DFT results

- AlPtZr [P-62m, #189]: PBEsol atomic volume 17.4 A^3/atom
- SrNi2Si2N [I4/mmm], neutral N vacancy, 30-atom cell: HSEsol near-Fermi-level density of states (DOS, window half-width ≈ 0.4 eV) 0.334 states/eV per atom
- AlCr4W [F-43m, #216], neutral interstitial He (He_i), 24-atom simulation cell: MS2 near-Fermi-level density of states (DOS, window half-width ≈ 0.4 eV) 0.620 states/eV per atom
- AuCuPd6V [Cm, #8]: PBEsol near-Fermi-level density of states (DOS, window half-width ≈ 0.4 eV) 0.958 states/eV per atom, spin polarization ratio near the Fermi energy 13.69 %, largest single-site spin moment (m_max) 0.442 Bohr magnetons, ΔH_mix relative to VPd6Au2 (C2/m) and VPd6Cu2 (C2/m) 3.299 meV/atom
- In2Zr4N [I41/amd, #141]: PBEsol elastic stiffness coefficient c33 170.8 GPa, elastic stiffness coefficient c44 42.35 GPa, Poisson's ratio (Voigt–Reuss–Hill average) 0.305, longitudinal wave velocity of the polycrystalline aggregate 5.181 km s⁻¹, polycrystalline transverse sound velocity 2.745 km s⁻¹, θD^el 342.5 K
- NbZr2CN2 [I4/mmm, #139], neutral Nb vacancy (VNb), 30-atom simulation cell: r²SCAN+SOC near-Fermi-level density of states (DOS, window half-width ≈ 0.4 eV) 0.211 states/eV per atom
- Ni5Sc4Sr [P4/mmm, #123]: MACE-MPA-0 (machine-learned potential) lowest zone-centre optic mode frequency (negative when imaginary) 40.69 1/cm
- ZnCdMgO3 [P63mc, #186], neutral Zn-on-Cd antisite defect (ZnCd), 48-atom simulation cell: r2SCAN mean outward NN displacement Δr around the defect -0.179 Å, maximum displacement of a host atom from its unrelaxed position 0.214 Å
- CuAuZr [I4mm, #107]: LDA (remark: doubtful: it includes the strain energy of another functional's geometry) formation energy -0.41 eV atom⁻¹
- VTi2Si2Ge(010) surface [Cmmm, #65], 12.8 Å thick film: optPBE-vdW work function φ 4.02 eV
- NbW2Ge2Si4 [I4mm], (110) surface, 9.2 Å film: r2SCAN average nearest-neighbor distance 2.567 Å, geometric slab thickness excluding atomic radii 7.320 Å, minimum nearest-neighbour distance 2.448 Å
- OII-HfO2, substitutional Cu impurity at the Hf site (CuHf), with 25% copper: PBEsol+DMFT maximum dynamically screened moment of a d shell in the paramagnetic state 0.088 Bohr magnetons, maximum instantaneous local moment of a d shell 0.837 Bohr magnetons